Task: estimate the GGA-PBEsol result for Sn randomly substituted for Mo in molybdenum (Im-3m) (3.0 defects per 100 lattice sites).
Answer: RMS atomic displacement from lattice sites 0.04 Å and peak principal strain w.r.t. the perfect crystal of equal volume, any cell, error up to 2 percentage points 0.1 %

Q: What does optB86b-vdW on r2SCAN geometries give for Au at an interstitial site in Nb4N3 (I4/mmm) (remark: not checked against measurements)?
A: The E_sol(Au) vs. bulk Au is 4.96 eV.

Task: estimate the r2SCAN meta-GGA result for La on Si's site in NbSi2 (P6222).
Answer: net Bader charge of lanthanum 0.75 e, La magnetic moment 0 Bohr magnetons, relaxation volume 18.8 Å³, nearest La–Nb separation 2.74 Å and nearest La–Si separation 2.85 Å

Task: estimate the PBEsol on r2SCAN+rVV10 geometries result for a wurtzite ZnO(0001) thin film sandwiched between MoSi2(110) electrodes under short-circuit conditions (8 cation planes, tetragonal MoSi2 under the strain needed to match the film, sharp single-domain model) (remark: the same calculation in HSE06 missed its lab check; the electrode is strained by up to 5.6%; carriers spilled into the film in r2SCAN+rVV10, so barriers and fields reflect a pinned band edge, not the interface).
Answer: conduction-band offset from the electrode Fermi level (P away from the interface) -0.81 eV, electron SBH at the interface on the head side of the polarization vector -0.11 eV, hole Schottky barrier height with polarization pointing away from the interface 1.52 eV and hole Schottky barrier height with polarization pointing toward the interface 0.82 eV

Task: estimate the r2SCAN on r2SCAN+rVV10 geometries result for an N atom (bonded to C and Ta) of intact adsorbed Ta(NtBu)(NEt2)3 on bare C54-TiSi2(001) (coverage 0.64 per nm²) (remark: the thin slab distorts; the surface is metastable, as it has a lower form; partly dissociated, with a bond stretched by over 18%; at best metastable, as a reacted form is lower; a bond of the surface opens).
Answer: initial-state Bader charge of N (no core hole) -1.22 e, Bader charge on N in the core-hole state, including the charge of the hole -1.14 e and adsorbate Bader electron gain in the core-hole state (overstates charge transfer) 0.76

Q: What does r2SCAN+rVV10 on rev-vdW-DF2 geometries give for an ordered monolayer of the carboxylic acid C19H38O2 (R-COOH → RCOO* + ½ H2, R = octadecyl) on clean Co(0001) (surface density 3.81 molecules per nm², 1 in each cell) (remark: this kind of calculation missed its lab check; such changes were mostly too negative)?
A: The overlayer-induced change in work function ΔW is -1.48 eV.

Task: estimate the r2SCAN meta-GGA result for an O atom (neighbours Ga at 1.94 Å (which has 5 O), Ga at 1.98 Å (5 O), Zn at 1.99 Å (4 O), Zn at 2.48 Å (4 O); 2.53 Å from the defect) at an O vacancy (charge 0; the missing O was bonded to 1 In and 2 Zn; nearest metals Zn at 1.6 Å, In at 1.6 Å, Zn at 1.9 Å, Ga at 3.4 Å and Ga at 3.6 Å) in amorphous 1:2:1 indium-gallium-zinc oxide (remark: such values missed their lab check; a learned potential made the glass).
Answer: oxygen-17 quadrupolar coupling C_Q 5.42 MHz and EFG tensor asymmetry 0.41

Task: estimate the HSE06 hybrid DFT result for H at an interstitial site complexed with a La dopant on a Zr site in HZO (Pc) (polar orthorhombic polymorph, (001) planes occupied alternately by hafnium and zirconium, defect with net charge +1, electron spin 1/2 and symmetry close to C1) (remark: a lower, rearranged state exists).
Answer: N↑ − N↓ summed over all H atoms 0.00 electrons, N↑ − N↓ summed over all Hf atoms -0.01 electrons, N↑ − N↓ summed over all La atoms 0.03 electrons, N↑ − N↓ summed over all O atoms 0.99 electrons and N↑ − N↓ summed over all Zr atoms -0.02 electrons